Calculated properties

| crystal | system | theory | remark | energy of the transition state relative to the gas-phase reactant [eV] |
|---|---|---|---|---|
| N₂H₄(ads) → NH₂NH(ads) + H(ads) on Mo(110) at a CO precoverage of 12.5 nm⁻² | supercell area of 1.12 nm² | RPBE//rev-vdW-DF2 | any barrier to entering the layer is left out | 1.54 |
| the reaction HCHO* → HCO* + H* on Ru(0001) precovered with 1.3 PhEt per nm² | 1.59 nm² cell, PhEt: ethylbenzene | optB88-vdW//rev-vdW-DF2 | the same calculation in rev-vdW-DF2 missed its lab check on clean surfaces' barriers; any barrier to entering the layer is left out | -1.28 |
| MoF₅–F bond-breaking step MoF₆* → MoF₅* + F* on Si-terminated t-MoSi₂(112) with 6.5 CH₃ nm⁻² preadsorbed | lateral cell area: 1.24 nm² | RPBE//rev-vdW-DF2 | the layer has a lower arrangement that the search missed; the saddle has no imaginary mode on a rigid slab; the surface itself rearranges; the layer rearranges into a higher form than its reference, and a lower one may exist; may include a further rebuilding of the surface; any barrier to entering the layer is left out; the saddle is mainly another motion than the bond's breaking | 0.71 |
| splitting of (CH₃)₂NNH₂* into N(CH₃)₂* and NH₂* on the (111) face of rhodium with preadsorbed fluorine at 9.9 × 10¹⁴ cm⁻² | lateral cell area: 1.01 nm² | RPBE//rev-vdW-DF2 | the barrier may be too high, as the path starts above the reactants' lowest state; any barrier to entering the layer is left out | -0.12 |
| *Co(CO)₃(NO) decomposition to *Co(CO)₃ + *NO over the Si-terminated (111) facet of CoSi₂ already covered by 5.4 Co adatoms per nm² | lateral cell area: 1.12 nm² | RPBE//rev-vdW-DF2 | - | -0.70 |